## HfTi3W4As8 (space group Cm)
PET-OMAD-S (machine-learned potential) results
E$_f$: -0.48 eV/atom

## TiPdAu$_2$ (space group Pmmn, orthorhombic)
rev-vdW-DF2 results
remark: doubtful: it includes the strain energy of another functional's geometry
E$_f$: -0.48 eV/atom

## MgNiO3 (space group Pnma)
r2SCAN+rVV10 results
E$_f$: -1.72 eV/atom

## Ti$_4$MoBi (space group C2/m, monoclinic)
MS-B86bl results
remark: doubtful: it includes the strain energy of another functional's geometry
E$_f$: -0.15 eV/atom

## InGaSe$_3$ (space group P2$_1$/m, monoclinic)
GAM results
remark: doubtful: it includes the strain energy of another functional's geometry
E$_f$: -0.36 eV/atom

## AgGeSeS$_2$ (space group C2/m, monoclinic), freestanding sheet, number of layers: 1
rVV10 results
E$_f$: -0.15 eV/atom

## ZnSnBi2 (space group I-42d)
PBEsol results
E$_f$: 0.11 eV/atom

## Sr$_2$SnO$_4$ (strontium orthostannate) (space group P4$_2$/ncm, tetragonal)
r2SCAN+rVV10 results
E$_f$: -2.72 eV/atom

## VFeMo6B8 (space group Cm)
PET-OMat-S (machine-learned potential) results
E$_f$: -0.50 eV/atom

## InSbTe$_2$ (space group P2$_1$/m, monoclinic)
r2SCAN+rVV10 results
E$_f$: -0.17 eV/atom

## Ti$_6$Co$_2$NiPd$_3$ (space group Cmmm, orthorhombic)
PBEsol results
E$_f$: -0.47 eV/atom

## Ca$_2$Pd$_2$Sn$_3$Ge (space group Cm, monoclinic)
PET-MAD-S 1.6 (machine-learned potential) results
E$_f$: -0.66 eV/atom

## Ti$_4$Fe (space group I4/m, tetragonal)
PBEsol results
E$_f$: -0.17 eV/atom

## La$_2$SeS$_3$ (space group Pc, monoclinic)
vdW-DF-cx results
remark: doubtful: it includes the strain energy of another functional's geometry
E$_f$: -2.13 eV/atom

## YAuCuIn (space group F-43m, cubic)
HSE06 results
remark: doubtful: it includes the strain energy of another functional's geometry
E$_f$: -0.60 eV/atom

## Ag2SbAsSe2 (space group Pmn21)
PBEsol results
E$_f$: -0.03 eV/atom

## Sr2TaTiNi2As4 (space group C222)
r2SCAN+rVV10 results
E$_f$: -0.88 eV/atom

## Zr$_5$Te$_6$ (space group P-3m1, trigonal)
vdW-DF3-opt2 results
remark: doubtful: it includes the strain energy of another functional's geometry
E$_f$: -0.92 eV/atom

## Zr$_3$Mn$_3$Ir$_3$SiGe$_2$ (space group Imm2, orthorhombic)
PBEsol results
E$_f$: -0.48 eV/atom

## MgHgZn$_2$Te$_4$ (space group I-4, tetragonal)
HSE06 results
E$_f$: -0.63 eV/atom

## CdHg2Zn2Se5 (space group Imm2)
SG4 results
remark: doubtful: it includes the strain energy of another functional's geometry
E$_f$: -0.41 eV/atom

## NbN (niobium mononitride) (space group I4$_1$md, tetragonal)
LDA results
remark: doubtful: it includes the strain energy of another functional's geometry
E$_f$: -1.54 eV/atom
experimental value: NbN (hexagonal): formation enthalpy -56.8 kcal/mol

## Pd2AsTe (space group P-6m2)
WC results
remark: doubtful: it includes the strain energy of another functional's geometry
E$_f$: -0.27 eV/atom

## PdRh4Pt3Ag4 (space group Cm)
PBEsol results
E$_f$: 0.09 eV/atom

## Ta$_5$Nb$_2$ (space group I4/mmm, tetragonal)
SevenNet-l3i5 (machine-learned potential) results
E$_f$: 0.00 eV/atom

## Hf$_2$MoRu (space group P4/mmm, tetragonal)
PET-OMat-S (machine-learned potential) results
E$_f$: -0.39 eV/atom

## Zr6Zn5In (space group Immm)
HSE06 results
remark: doubtful: it includes the strain energy of another functional's geometry
E$_f$: -0.28 eV/atom

## Sc$_4$AgIn$_2$Ga (space group R-3m, rhombohedral)
PBEsol results
E$_f$: -0.47 eV/atom

## Mo$_2$S$_3$Te (space group P2/m, monoclinic), freestanding sheet, number of layers: 1
PET-OMat-S+D3(BJ) (machine-learned potential) results
E$_f$: -0.72 eV/atom

## HfTiVSe6 (space group Cm)
r2SCAN+D3(BJ) results
E$_f$: -1.19 eV/atom

## Ca$_2$CuFeO$_3$Se (space group P4/nmm, tetragonal)
HSE06 results
remark: doubtful: it includes the strain energy of another functional's geometry
E$_f$: -1.99 eV/atom

## Bi$_2$SbGaTe$_6$ (space group Pm, monoclinic), freestanding sheet, number of layers: 1
MS-B86bl results
remark: doubtful: it includes the strain energy of another functional's geometry
E$_f$: -0.16 eV/atom